Computed values

We ran PBEsol on Mg3CdO4 (P-43m, #215) and found that its mass density is 4.013 g/cm3, its nearest-neighbor distance averaged over all atoms is 2.011 Å, its unit-cell edge length a is 4.690 Å, its mean bond length at the Cd site for 4-fold coordination is 2.175 Å and its mean bond length at the Mg site for 4-fold coordination is 1.987 Å. When FeRu2Co3Ni6 (Cm) is calculated with PBEsol, the mass density is 9.886 g/cm3, the nearest-neighbor distance averaged over all atoms is 2.462 Å, the unit-cell edge length a is 4.337 Å, the b-axis length is 7.516 Å, the lattice parameter c is 8.238 Å and the conventional-cell β is 100.1 °. We ran PBEsol on Al3InPAs3 (Pm, #6) and found that its mass density is 4.007 g/cm3, its nearest-neighbor distance averaged over all atoms is 2.436 Å, its unit-cell edge length a is 6.648 Å, its b-axis length is 4.033 Å, its lattice parameter c is 6.978 Å and its conventional-cell β is 90.04 °. When TiTaSi4 (P21/m, #11) is calculated with r2SCAN, the mass density is 6.503 g/cm3, the nearest-neighbor distance averaged over all atoms is 2.498 Å, the unit-cell edge length a is 7.080 Å, the b-axis length is 3.574 Å, the lattice parameter c is 7.109 Å and the conventional-cell β is 104.4 °. We ran PBEsol on MnFe3Co4P4 (Pm, #6) and found that its mass density is 7.633 g/cm3, its nearest-neighbor distance averaged over all atoms is 2.175 Å, its unit-cell edge length a is 5.639 Å, its b-axis length is 3.462 Å, its lattice parameter c is 6.487 Å and its conventional-cell β is 90.07 °. We ran PBEsol on AlAg (P4/mmm, #123) and found that its mass density is 6.917 g/cm3, its nearest-neighbor distance averaged over all atoms is 2.826 Å, its mean bond length at the Al site for 12-fold coordination is 2.840 Å and its mean bond length at the Ag site for 12-fold coordination is 2.840 Å. We ran PBEsol on Al2GaB3N6 (Cm, #8) and found that its mass density is 4.000 g/cm3, its nearest-neighbor distance averaged over all atoms is 1.642 Å, its unit-cell edge length a is 4.946 Å, its b-axis length is 8.566 Å, its lattice parameter c is 4.987 Å and its conventional-cell β is 109.3 °. We ran PBE on Pd3BiSbSe2 (C2/m, #12) and found that its mass density is 8.731 g/cm3, its nearest-neighbor distance averaged over all atoms is 2.577 Å, its unit-cell edge length a is 11.97 Å, its b-axis length is 8.464 Å, its lattice parameter c is 8.422 Å and its conventional-cell β is 133.9 °. When AgBiCrMoO8 (I-4) is calculated with PBEsol, the mass density is 6.452 g/cm3, the nearest-neighbor distance averaged over all atoms is 1.836 Å, the unit-cell edge length a is 5.138 Å, the lattice parameter c is 11.56 Å, the mean bond length at the Cr site for 4-fold coordination is 1.664 Å and the mean bond length at the Mo site for 4-fold coordination is 1.772 Å. When Sc9AlIn2N12 (C2/m) is calculated with PBEsol, the mass density is 5.123 g/cm3, the nearest-neighbor distance averaged over all atoms is 2.200 Å, the unit-cell edge length a is 5.503 Å, the b-axis length is 9.532 Å, the lattice parameter c is 10.41 Å and the conventional-cell β is 100.1 °. When Y2AlGa3N6 (P1) is calculated with PBEsol, the mass density is 5.339 g/cm3, the nearest-neighbor distance averaged over all atoms is 1.971 Å, the unit-cell edge length a is 5.193 Å, the b-axis length is 5.841 Å, the lattice parameter c is 5.880 Å and the mean bond length at the Al site for 4-fold coordination is 1.894 Å. When CdZnMoWO8 (P2) is calculated with PBEsol, the mass density is 6.922 g/cm3, the nearest-neighbor distance averaged over all atoms is 1.885 Å, the unit-cell edge length a is 4.840 Å, the b-axis length is 5.825 Å, the lattice parameter c is 4.983 Å and the conventional-cell β is 90.75 °.